With transition-state theory on HSE06-D3(BJ)//r2SCAN+rVV10, we obtain for the reaction PCl3(g) → PCl2* + Cl* (dissociative adsorption) at two bonded surface atoms (bare Ge and bare Ge) on otherwise hydrogen-terminated Ge(110) surface (1.36 nm² cell) (remark: r2SCAN+rVV10 missed its lab check on barriers; a lower path may exist) a common logarithm of the barrier-crossing frequency per free site, in s⁻¹, from the gas at 1 Torr and 300 °C of 2.1, a common logarithm of the barrier-crossing frequency per free site, in s⁻¹, from the gas at 1 Torr and 400 °C of 2.0, a common logarithm of the barrier-crossing frequency per free site, in s⁻¹, from the gas at 1 Torr and 500 °C of 1.9, a log10[k(300 °C)/s⁻¹], starting from the adsorbed state of 7.8, a log10[k(400 °C)/s⁻¹], starting from the adsorbed state of 8.6 and a log10[k(500 °C)/s⁻¹], starting from the adsorbed state of 9.1.
Calculations on the reaction NH3 → NH2* + H* (dissociative adsorption) on pristine Ag(111) surface (1.15 nm² cell) with transition-state theory on r2SCAN+rVV10 (remark: this method missed its lab check on barriers) yield a common logarithm of the barrier-crossing frequency per free site, in s⁻¹, from the gas at 1 Torr and 100 °C of -16.6, a common logarithm of the barrier-crossing frequency per free site, in s⁻¹, from the gas at 1 Torr and 200 °C of -12.5, a common logarithm of the barrier-crossing frequency per free site, in s⁻¹, from the gas at 1 Torr and 300 °C of -9.7, a common logarithm of the barrier-crossing frequency per free site, in s⁻¹, from the gas at 1 Torr and 400 °C of -7.8, a log10[k(100 °C)/s⁻¹], starting from the adsorbed state of -14.3 and a log10[k(200 °C)/s⁻¹], starting from the adsorbed state of -8.8.
With transition-state theory on RPBE//r2SCAN+rVV10, we obtain for the ligand transfer F* + Ga(CH3)3 → CH3* + GaF(CH3)2, which hands CH3 to a top Hf atom (originally bonded to 6 F) on amorphous HfF4 (1.39 nm² cell) (remark: r2SCAN+rVV10 missed its lab check on barriers; a higher saddle may lie on the way; one site of one small amorphous model; the products lie above the transition state) a log10 of the gas-surface reaction rate per open site in s⁻¹ at 1 Torr and 250 °C, gas phase as the initial state of -4.4 and a log10 of the gas-surface reaction rate per open site in s⁻¹ at 1 Torr and 350 °C, gas phase as the initial state of -3.8.
Calculations on the etch step (*CH2)Si(CH3)3 + HF(g) → *CH3 + SiF(CH3)3(g) (HF breaking the last Si-C back bond) on SiO₂(101) surface in the α-cristobalite phase with a silanol number of 4.9 OH/nm² (single silanols) (1.63 nm² cell) with transition-state theory on HSE06-D3(BJ)//r2SCAN+rVV10 (remark: r2SCAN+rVV10 missed its lab check on barriers) yield a log10 of the elementary-step rate per free surface site in s⁻¹ from the gas at p = 1 Torr and T = 25 °C of -14.1, a log10 of the elementary-step rate per free surface site in s⁻¹ from the gas at p = 1 Torr and T = 250 °C of -7.2, a log10 of the elementary-step rate per free surface site in s⁻¹ from the gas at p = 1 Torr and T = 600 °C of -3.5, a log base 10 of the per-second reaction rate constant of the adsorbed species at 25 °C of -13.1, a log base 10 of the per-second reaction rate constant of the adsorbed species at 250 °C of -2.1 and a log base 10 of the per-second reaction rate constant of the adsorbed species at 600 °C of 3.7.
Calculations on the reaction O-H* + SnH4 → O-SnH3* + H2 (first ligand exchange) on hydroxylated rutile SnO₂ (110) surface with terminal and bridging OH densities of 4.7 and 4.7 nm⁻² respectively (1.29 nm² cell) with transition-state theory on HSE06-D3(BJ)//r2SCAN+rVV10 (remark: r2SCAN+rVV10 missed its lab check on barriers; sensitive to the slab's thickness) yield a common logarithm of the barrier-crossing frequency per free site, in s⁻¹, from the gas at 1 Torr and 100 °C of -7.5, a common logarithm of the barrier-crossing frequency per free site, in s⁻¹, from the gas at 1 Torr and 200 °C of -5.5, a common logarithm of the barrier-crossing frequency per free site, in s⁻¹, from the gas at 1 Torr and 300 °C of -4.1, a common logarithm of the barrier-crossing frequency per free site, in s⁻¹, from the gas at 1 Torr and 400 °C of -3.1, a log10[k(100 °C)/s⁻¹], starting from the adsorbed state of -2.1 and a log10[k(200 °C)/s⁻¹], starting from the adsorbed state of 0.9.
Calculations on the etch step F(g) → F (on its neighbour Si), with the surface's C-Si parted (the first reaction of F• near the C-Si back bond of (*Si)3CF) on 4H-SiC(0001̄) fully terminated with F, one per surface C atom (0.98 nm² cell) with transition-state theory on RPBE//r2SCAN+rVV10 (remark: r2SCAN+rVV10 missed its lab check on barriers; another bond may react more easily; on the hexagonally stacked one of this polytype's two terraces; semilocal DFT tends to lower or remove radicals' barriers) yield a log10 of the gas-surface reaction rate per open site in s⁻¹ at 1 Torr and 25 °C, gas phase as the initial state of 2.4, a log10 of the gas-surface reaction rate per open site in s⁻¹ at 1 Torr and 250 °C, gas phase as the initial state of 3.2, a log10 of the gas-surface reaction rate per open site in s⁻¹ at 1 Torr and 600 °C, gas phase as the initial state of 3.7 and a log10 of the kinetic constant in s⁻¹ for the adsorbed molecule passing over the barrier at 25 °C of 8.4.
With transition-state theory on ωB97M-V//r2SCAN+rVV10, we obtain for the reaction Al(CH3)3(g) → Al(CH3)2* + CH3* (dissociative adsorption) at two atoms of one trimer (bare As and bare As) on clean (111)B surface of InAs with 2×2 reconstruction (1.92 nm² cell) (remark: r2SCAN+rVV10 missed its lab check on barriers) a common logarithm of the barrier-crossing frequency per free site, in s⁻¹, from the gas at 1 Torr and 400 °C of -5.8, a common logarithm of the barrier-crossing frequency per free site, in s⁻¹, from the gas at 1 Torr and 550 °C of -4.7, a common logarithm of the barrier-crossing frequency per free site, in s⁻¹, from the gas at 1 Torr and 700 °C of -3.9, a log10[k(400 °C)/s⁻¹], starting from the adsorbed state of 1.4, a log10[k(550 °C)/s⁻¹], starting from the adsorbed state of 3.4 and a log10[k(700 °C)/s⁻¹], starting from the adsorbed state of 4.8.
Calculations on the reaction O-H* + SiCl4 → O-SiCl3* + HCl (first ligand exchange) on hydroxylated β-phase Ga₂O₃(010) surface, with terminal and bridging OH densities of 5.8 and 5.8 nm⁻² (1.37 nm² cell) with transition-state theory on RPBE//r2SCAN+rVV10 (remark: r2SCAN+rVV10 missed its lab check on barriers; a higher saddle may lie on the way) yield a common logarithm of the reaction rate in s⁻¹ per open site under 1 Torr of reactant gas at 100 °C of -11.8, a common logarithm of the reaction rate in s⁻¹ per open site under 1 Torr of reactant gas at 200 °C of -9.1, a common logarithm of the reaction rate in s⁻¹ per open site under 1 Torr of reactant gas at 300 °C of -7.3 and a common logarithm of the reaction rate in s⁻¹ per open site under 1 Torr of reactant gas at 400 °C of -6.1.
With transition-state theory on ωB97M-V//r2SCAN+rVV10, we obtain for the reaction H2S(g) → SH* + H* (dissociative adsorption) at two atoms of one trimer (bare As and bare As) on clean GaAs(111)B-2×2 (1.66 nm² cell) (remark: r2SCAN+rVV10 missed its lab check on barriers) a common logarithm of the barrier-crossing frequency per free site, in s⁻¹, from the gas at 1 Torr and 400 °C of -11.3, a common logarithm of the barrier-crossing frequency per free site, in s⁻¹, from the gas at 1 Torr and 550 °C of -8.7, a common logarithm of the barrier-crossing frequency per free site, in s⁻¹, from the gas at 1 Torr and 700 °C of -6.8 and a log10[k(400 °C)/s⁻¹], starting from the adsorbed state of -4.4.
With transition-state theory on HSE06-D3(BJ)//r2SCAN+rVV10, we obtain for the reaction OH* + H2O2 → OOH* + H2O (surface group's replacement) on amorphous InGaZnO4 with 6.9 OH per nm² (1.16 nm² cell) (remark: not checked against measurements; a higher saddle may lie on the way; one patch of a glass that a learned potential made; the products lie above the transition state) a common logarithm of the reaction rate in s⁻¹ per open site under 1 Torr of reactant gas at 200 °C of 3.0, a common logarithm of the reaction rate in s⁻¹ per open site under 1 Torr of reactant gas at 300 °C of 2.4, a common logarithm of the reaction rate in s⁻¹ per open site under 1 Torr of reactant gas at 400 °C of 1.9, a base-10 log of the elementary-step rate constant, in s⁻¹, from the adsorbed initial state at 100 °C of 2.2, a base-10 log of the elementary-step rate constant, in s⁻¹, from the adsorbed initial state at 200 °C of 4.2 and a base-10 log of the elementary-step rate constant, in s⁻¹, from the adsorbed initial state at 300 °C of 5.5.
With transition-state theory on ωB97M-V//r2SCAN+rVV10 with a CCSD(T) cluster correction, we obtain for the etch step (*GeH)(*Si)2Si(OH) + H2O(g) → (*GeH)(*Si)Si(OH)2 + *SiH (H2O breaking the Si-Si back bond) on Si₀.₅Ge₀.₅(100) with an Si-OH and an Ge-H end to every dimer, on alternate sides of the row (at a site where one Si atom starts bonded to O at 1.66, Si at 2.35, Si at 2.37, Ge at 2.47 Å, 1.22 nm² cell) (remark: r2SCAN+rVV10 missed its lab check on barriers; one random arrangement of the alloy) a log10 of the gas-surface reaction rate per open site in s⁻¹ at 1 Torr and 25 °C, gas phase as the initial state of -18.9, a log10 of the gas-surface reaction rate per open site in s⁻¹ at 1 Torr and 250 °C, gas phase as the initial state of -10.1, a log10 of the gas-surface reaction rate per open site in s⁻¹ at 1 Torr and 600 °C, gas phase as the initial state of -5.3, a log10 of the kinetic constant in s⁻¹ for the adsorbed molecule passing over the barrier at 25 °C of -17.8, a log10 of the kinetic constant in s⁻¹ for the adsorbed molecule passing over the barrier at 250 °C of -5.1 and a log10 of the kinetic constant in s⁻¹ for the adsorbed molecule passing over the barrier at 600 °C of 1.6.
Calculations on the reaction AsH3(g) + CH3* → AsH2* + CH4(g) (exchange with a surface group; the molecule's H atom bonds to the surface group's C atom, and the rest of the molecule stays on the surface) at a surface In atom on otherwise unpassivated InP(110) surface (a neighbouring P bears H, 1.47 nm² cell) with transition-state theory on HSE06-D3(BJ)//r2SCAN+rVV10 (remark: not checked against measurements) yield a common logarithm of the barrier-crossing frequency per free site, in s⁻¹, from the gas at 1 Torr and 400 °C of 1.1, a common logarithm of the barrier-crossing frequency per free site, in s⁻¹, from the gas at 1 Torr and 550 °C of 1.3, a common logarithm of the barrier-crossing frequency per free site, in s⁻¹, from the gas at 1 Torr and 700 °C of 1.4, a log10[k(400 °C)/s⁻¹], starting from the adsorbed state of 5.2, a log10[k(550 °C)/s⁻¹], starting from the adsorbed state of 6.4 and a log10[k(700 °C)/s⁻¹], starting from the adsorbed state of 7.2.